Relaxed structures from a DFT study of interstitial O near the interface of amorphous HfO2 on amorphous InGaZnO4

They can include metastable forms and reference structures, such as a clean host or a free molecule. Learned potentials proposed many of the starting structures, and made any amorphous part.

A periodic cell (Ga40Hf80In40O321Zn40, charge -2), relaxed in HSE06:
521
Lattice="11 11 0 -11 11 0 0 0 26.3517" pbc="T T T"
O 7.93 12.103 0.041
O -4.954 8.422 0.135
O 6.06 8.44 0.097
O -3.077 12.097 0.064
In -9.299 9.313 0.263
In 1.698 9.369 0.275
O 4.313 5.773 0.427
O 4.35 16.733 0.411
O -5.832 11.099 0.511
O 5.163 11.109 0.478
Ga 0.829 4.326 0.732
O -7.582 8.282 0.673
O 3.424 8.345 0.673
Ga 0.817 15.321 0.702
O -0.671 16.565 0.822
O -0.611 5.641 0.898
In -1.413 2.1 0.963
Zn -5.811 13.041 1.039
In -1.368 13.056 0.957
O 0.154 8.025 1.146
Zn 5.238 13.027 1.059
O 0.186 18.941 1.14
O -3.325 9.812 1.513
O 7.714 9.812 1.457
Zn -4.067 7.47 1.622
Zn 6.939 7.478 1.575
O -3.828 5.421 1.686
O -3.843 16.406 1.666
In -6.203 9.567 1.838
In -1.306 9.542 1.923
In 4.876 9.617 1.872
In -9.139 12.014 1.948
O 1.806 16.376 1.926
In -1.303 20.497 1.899
O 0.714 21.28 1.871
O 0.726 2.809 1.989
O 1.808 5.355 1.998
O 0.779 10.318 1.95
In 1.949 12.053 2.001
O 0.706 13.796 1.956
Zn -3.752 11.611 2.06
Zn 7.298 11.587 2.119
Ga -2.021 5.518 2.237
In 3.592 6.631 2.19
O -7.393 13.139 2.247
Ga -2.025 16.504 2.183
In 3.617 17.578 2.184
O -2.254 7.455 2.335
O 3.678 13.161 2.308
O 6.665 13.449 2.342
O -2.25 18.442 2.268
O -4.429 13.408 2.418
Ga 0.608 6.771 2.46
Ga 0.655 17.758 2.501
O -1.754 3.681 2.641
O -1.81 14.65 2.625
O 5.31 7.734 2.741
O -1.739 11.849 2.697
O 9.251 11.889 2.735
O -5.701 7.75 2.807
Zn 2.952 3.792 2.922
O -7.842 10.43 2.871
O 3.253 10.474 2.936
Zn 2.942 14.798 2.948
Zn -4.812 15.228 2.938
Zn 6.197 15.204 2.966
O 1.963 7.824 3.089
O 1.984 18.818 3.147
O 5.95 10.843 3.349
O -5.167 10.831 3.397
O 4.498 15.937 3.433
O 4.488 4.913 3.475
O -0.561 5.937 3.646
Ga -9.432 9.597 3.626
Ga 1.695 9.609 3.603
O -0.597 16.933 3.595
Zn -6.783 11.911 3.741
In 0.091 3.857 3.803
In 0.02 14.831 3.764
Zn 4.334 11.938 3.893
Zn -2.881 13.435 3.877
Zn 8.164 13.436 3.876
O -0.783 9.305 3.974
O -0.707 20.271 3.957
O -9.852 11.55 4.165
O 1.258 11.688 4.174
O -3.39 5.998 4.532
In -1.964 7.608 4.546
O 1.853 15.174 4.505
O -3.382 16.949 4.519
In -1.954 18.586 4.505
O 1.981 4.011 4.599
In -0.796 11.371 4.634
In 5.741 7.184 4.718
O 7.218 8.632 4.735
In 10.106 11.343 4.688
In -5.328 7.107 4.77
Ga -4.193 10.345 4.853
O 3.634 6.865 4.958
O -3.819 8.602 5.007
Ga 6.727 10.367 5.044
O 6.797 14.321 4.987
O -4.263 14.254 5.063
O 3.593 17.688 5.08
O -0.782 2.639 5.21
O -2.85 11.636 5.241
O -0.86 13.64 5.196
O 8.093 11.705 5.335
O 1.99 9.415 5.444
O -7.296 12.653 5.432
O 3.691 13.332 5.412
O -9.03 9.376 5.49
In 3.596 4.878 5.569
In 3.58 15.6 5.599
O 5.128 11.188 5.727
Ga -3.742 4.829 5.901
Ga -3.789 15.809 5.9
Zn 5.501 13.174 6.042
In -9.025 11.576 6.125
In 2.071 11.742 6.116
Zn -5.606 13.131 6.091
Ga 2.99 8.055 6.17
Ga 2.912 18.937 6.179
O 5.598 5.624 6.301
O -5.053 11.061 6.332
O -5.383 5.545 6.353
O -1.107 7.505 6.469
O -0.042 10.778 6.519
O -1.163 18.518 6.471
O -0.186 21.755 6.629
O -6.324 8.441 6.724
Zn 0.368 8.813 6.743
O 4.714 8.48 6.75
Zn 0.305 19.816 6.821
Ga -0.407 14.065 6.939
Ga -0.365 3.048 6.955
O 6.985 10.103 7.036
Ga -3.276 11.956 7.085
Ga 4.981 10.235 7.34
Ga 7.836 11.804 7.29
O 0.086 4.761 7.426
O -2.655 4.876 7.387
O 1.795 7.428 7.4
O 0.01 15.778 7.423
O -2.712 15.88 7.398
Ga -6.154 10.108 7.464
O 1.728 18.467 7.488
O 1.022 1.922 7.633
O 3.285 4.51 7.591
Ga -1.227 6.083 7.583
O 3.124 10.748 7.639
O 0.985 12.975 7.599
O 3.197 15.539 7.64
Ga -1.302 17.105 7.594
Zn -5.494 6.936 7.725
Zn 5.527 6.99 7.718
O -7.887 10.692 7.714
O 6.498 13.087 7.688
O -4.536 13.22 7.711
O -1.763 2.162 7.811
O -1.824 13.16 7.774
Zn 1.743 5.623 8.12
O -2.559 10.589 8.085
Zn 1.665 16.631 8.135
In -0.617 11.383 8.443
In -0.486 0.515 8.653
O -3.852 7.281 8.679
O 7.198 7.254 8.66
O 0.594 9.549 8.834
In -3.242 3.449 8.906
O 8.477 10.976 8.934
In -3.212 14.451 8.928
O 0.578 20.59 8.917
O -5.271 10.381 9.028
In 7.417 9.23 9.059
O 5.498 10.477 9.11
Zn 2.111 2.287 9.156
Ga 2.395 10.033 9.187
Zn 2.005 13.295 9.175
Ga 4.222 4.551 9.278
O 4.52 6.448 9.276
O -0.746 6.671 9.32
In -3.458 9.18 9.259
Ga -8.623 9.99 9.285
Ga 4.161 15.561 9.269
O 4.464 17.47 9.278
O -0.752 17.644 9.332
Zn -5.475 12.354 9.442
Zn 5.448 12.421 9.465
O -7.002 13.689 9.54
O 3.904 13.707 9.578
O 6.059 15.505 9.936
Ga -0.1 8.334 10.049
O 3.558 8.902 10.025
O -4.875 15.5 10.012
O 2.42 5.403 10.128
O -7.379 8.912 10.063
Ga -0.116 19.317 10.088
O 2.383 16.395 10.164
O -8.812 11.488 10.271
O 2.154 11.482 10.258
O -3.821 12.959 10.293
O 7.109 13.036 10.315
O -0.908 11.9 10.404
O -1.965 3.978 10.509
In -4.684 6.579 10.534
In 6.337 6.639 10.528
O -0.8 1.19 10.62
Ga 3.144 7.151 10.559
O -1.736 9.009 10.582
O -2.007 14.953 10.622
Ga 3.139 18.136 10.569
O -1.729 19.974 10.598
Ga -1.352 5.676 10.77
Ga -1.396 16.684 10.786
O 1.468 2.758 10.959
O 6.467 8.808 10.991
Ga 4.893 9.893 11.031
O 1.323 13.756 10.968
O 1.348 7.856 11.082
O -4.514 8.758 11.088
Ga -6.079 9.822 11.134
In 8.304 11.568 11.135
O 1.38 18.88 11.085
O -5.932 11.647 11.309
In -2.672 11.68 11.379
O 5.054 11.718 11.398
O -2.823 6.408 11.588
Zn 0.655 11.6 11.553
In 3.368 12.844 11.579
In -7.551 12.865 11.574
O -2.848 17.411 11.622
Ga 1.753 4.409 11.661
Zn -10.228 11.656 11.657
Zn 6.69 14.269 11.747
Zn -4.189 14.395 11.694
Ga 1.683 15.406 11.66
O 0.011 5.146 11.888
O -6.457 6.731 11.886
O 4.563 6.757 11.887
O -0.028 16.215 11.921
O 3.575 3.933 12.116
O 3.452 14.902 12.209
In -1.178 3.122 12.318
In -2.431 8.429 12.512
In -1.133 14.252 12.489
In -2.446 19.445 12.486
O 0.276 9.943 12.564
O 0.37 20.979 12.578
O 4.222 9.438 12.734
O -6.729 9.418 12.828
Ga 4.505 5.241 12.892
Ga 1.027 8.309 12.946
O 8.18 10.528 12.913
O 7.928 13.121 12.857
O -3.066 13.175 12.9
Ga 4.442 16.223 12.893
O -2.91 10.5 13.012
Ga 1.048 19.327 12.967
O 6.158 15.508 13.13
O -0.239 12.563 13.199
O -4.786 15.535 13.182
O -0.19 1.613 13.289
O -0.626 7.448 13.32
O -8.345 12.032 13.308
O 2.598 12.007 13.311
O 2.008 6.7 13.436
Zn 5.491 8.265 13.431
O -0.618 18.502 13.365
Zn -5.458 8.236 13.522
O 2.003 17.701 13.464
O 1.296 3.943 13.595
Zn -3.204 5.746 13.647
O 1.126 14.92 13.609
Zn -3.25 16.83 13.734
O -3.756 7.588 13.813
O 7.205 7.667 13.804
Zn 10.195 10.75 13.83
O -1.57 4.531 13.926
Zn -0.739 10.722 13.94
O -1.627 15.624 14.006
Hf 0.225 5.684 14.079
Zn 3.267 10.317 14.116
Hf 0.211 16.747 14.133
Zn -7.732 10.334 14.155
Hf 1.454 2.146 14.471
Hf 1.419 13.117 14.465
Hf -3.574 11.979 14.63
Hf 7.441 11.983 14.563
O 4.262 5.516 14.718
O 1.835 8.854 14.733
O 4.266 16.527 14.722
O 1.863 19.856 14.758
O -5.334 13.262 15.091
O 5.662 13.266 15.07
Hf 2.978 7.139 15.249
O 4.708 8.209 15.292
O 8.969 10.885 15.336
Hf 2.99 18.146 15.28
O -6.271 8.201 15.353
O -2.035 10.893 15.387
Hf -5.329 15.242 15.409
Hf 5.68 15.241 15.391
O -10.296 11.328 15.542
O 0.667 11.318 15.513
O -3.623 5.155 15.594
O -4.893 10.838 15.74
O 6.094 10.836 15.691
O 8.451 13.345 15.681
O -2.56 13.365 15.718
O -3.664 16.223 15.701
O 1.653 5.665 15.816
O 2.876 13.61 15.84
O 1.646 16.672 15.832
O 0.13 2.801 15.948
O -0.793 5.989 15.866
O -8.091 13.617 15.875
O 0.098 13.791 15.944
O -0.8 17.021 15.924
O 3.355 10.734 16.032
O -7.623 10.738 16.067
Hf -1.805 4.254 16.153
Hf -1.814 15.277 16.2
Hf -0.983 1.143 16.523
Hf -6.467 12.269 16.547
Hf 4.539 12.252 16.508
Hf -0.995 12.155 16.571
Hf 5.839 9.041 16.736
Hf -9.682 9.748 16.713
Hf 1.32 9.734 16.701
Hf -5.155 9.049 16.795
O -3.486 8.04 16.936
O 7.519 8.062 16.922
O 2.404 7.862 17.126
O -0.199 8.253 17.111
O -0.186 19.264 17.137
O 2.412 18.856 17.152
O -5.61 15.28 17.346
O 5.426 15.314 17.337
Hf 0.589 6.401 17.409
Hf 0.602 17.416 17.448
Hf 1.77 3.349 17.49
Hf 1.766 14.352 17.473
O -0.111 4.349 17.647
O -0.118 15.338 17.658
O -0.514 10.596 17.805
O 10.477 10.606 17.796
O -2.685 4.635 17.922
O -5.896 7.425 17.941
O 5.1 7.413 17.893
O 5.854 12.479 18.032
O -2.691 15.605 17.964
Hf -1.953 8.752 18.13
O -5.136 12.482 18.064
Hf -4.257 17.106 18.143
Hf -1.956 19.759 18.128
Hf -4.258 6.114 18.176
O -1.647 1.981 18.259
O 2.269 10.271 18.338
O -1.668 12.958 18.298
O -7.519 13.28 18.283
O 3.48 13.296 18.253
O -8.743 10.275 18.36
O 2.101 5.154 18.547
O -5.899 9.938 18.532
O 5.113 9.927 18.488
O 7.967 10.41 18.549
O -3.045 10.39 18.553
O 2.101 16.147 18.556
O 1.043 2.002 18.694
O 1.041 12.984 18.654
Hf -7.459 8.514 19.028
Hf 3.555 8.51 19
Hf 5.221 14.218 19.15
O -2.875 7.199 19.212
Hf -5.774 14.222 19.173
O -2.873 18.184 19.191
Hf -1.178 3.77 19.274
O -0.412 6.159 19.306
Hf -1.171 14.744 19.298
O -0.409 17.145 19.318
Hf -1.315 11.386 19.643
Hf 9.682 11.421 19.616
O -5.165 5.299 19.712
O 1.677 7.787 19.688
Hf 6.32 11.254 19.73
Hf 2.565 11.848 19.676
Hf -8.439 11.851 19.698
O -5.164 16.299 19.695
O 1.667 18.778 19.7
Hf -4.686 11.258 19.754
O -1.012 9.002 19.956
O -1.019 19.986 19.959
O -4.157 13.527 20.204
O 6.843 13.518 20.168
Hf 1.368 5.782 20.356
O -6.436 12.281 20.393
O 4.565 12.277 20.361
Hf 1.371 16.77 20.373
O -2.377 4.773 20.503
O -2.363 15.757 20.52
O 4.264 7.6 20.645
O -8 9.933 20.625
O 3.014 9.932 20.605
O -10.476 11.175 20.61
O 0.544 11.165 20.605
O -1.285 2.198 20.719
O 0.4 4.058 20.726
O -6.744 7.601 20.67
O -1.259 13.165 20.731
O 0.412 15.038 20.727
O -6.827 14.835 20.807
O 4.178 14.827 20.795
Hf -1.746 6.669 20.906
O -2.892 11.16 20.916
O 8.117 11.173 20.904
Hf -1.75 17.661 20.901
Hf 0.808 9.127 21.024
Hf 0.785 20.132 21.038
O -5.012 9.922 21.45
O 5.999 9.922 21.422
O -8.732 13.009 21.403
O 2.279 12.997 21.385
Hf 4.651 5.736 21.594
Hf 4.661 16.723 21.603
Hf -3.467 3.565 21.741
O 0.153 7.04 21.734
O 0.146 18.022 21.745
Hf -3.476 14.586 21.768
Hf 0.371 2.254 21.872
O -3.075 7.822 21.872
Hf 0.388 13.237 21.88
O -3.067 18.82 21.866
O 2.532 5.94 21.973
O 2.537 16.93 21.983
O -4.498 5.22 22.288
Hf -6.818 9.232 22.265
Hf 4.193 9.244 22.251
Hf -6.878 13.341 22.342
Hf 4.132 13.332 22.324
O -4.518 16.234 22.289
Hf -3.103 9.769 22.387
Hf 7.915 9.774 22.369
O 2.079 8.701 22.595
O -0.933 9.551 22.567
O 2.073 19.691 22.599
O -0.91 20.552 22.565
O -2.065 5.607 22.83
O 4.065 11.241 22.847
O -2.091 16.585 22.838
O -6.952 11.234 22.862
O 6.174 13.445 22.884
O -4.831 13.451 22.916
O -5.923 7.39 23.091
O 5.074 7.408 23.081
O -2.242 2.868 23.203
O 4.125 4.29 23.225
O -2.233 13.846 23.194
O 4.14 15.283 23.216
Hf 1.526 6.976 23.438
Hf 1.525 17.967 23.446
O 0.595 0.831 23.452
O 0.406 3.4 23.535
O 0.598 11.811 23.459
O 0.42 14.388 23.53
Hf -3.76 6.729 23.568
Hf -3.776 17.743 23.569
O -2.495 11.117 24.007
O 8.521 11.117 23.993
O -3.781 8.78 24.108
O 7.231 8.794 24.083
Hf -1.323 4.431 24.324
O -7.767 13.107 24.313
O 3.243 13.11 24.299
Hf -1.314 15.408 24.315
Hf -0.604 10.396 24.368
Hf 10.406 10.409 24.37
O -7.029 9.277 24.508
O 3.964 9.294 24.494
Hf -3.625 12.965 24.543
O 0.089 6.036 24.581
O -4.884 11.337 24.624
O 6.128 11.343 24.596
Hf 7.36 12.989 24.55
O 0.079 17.02 24.569
O 2.942 6.375 24.686
O 2.946 17.354 24.691
O -5.106 5.874 24.899
O 5.861 5.887 24.901
O 0.625 8.646 24.907
Hf -6.883 11.246 24.895
Hf 4.135 11.256 24.894
O 0.632 19.624 24.898
Hf 1.181 2.068 25.006
Hf 1.195 13.038 25.015
Hf 3.95 4.393 25.189
O -2.489 6.4 25.218
Hf 3.954 15.355 25.18
O -2.52 17.416 25.218
Hf -6.424 7.428 25.321
Hf 4.561 7.465 25.336
O -2.858 14.673 25.448
O -2.853 3.685 25.469
Hf -3.724 10.022 25.798
Hf 7.3 10.039 25.772
O -5.528 14.138 25.822
O 5.492 14.105 25.792
O -1.684 20.237 25.839
O -0.192 0.789 25.923
O -0.327 3.333 25.947
Hf -0.842 7.292 25.855
O -1.713 9.243 25.86
O -0.179 11.735 25.935
O -0.324 14.281 25.918
Hf -0.851 18.27 25.851
O 2.204 3.712 25.999
O 2.204 14.692 25.99
O -8.623 11.366 26.147
O 2.39 11.404 26.156
Zn -4.233 15.783 26.238
Zn -4.246 4.774 26.273
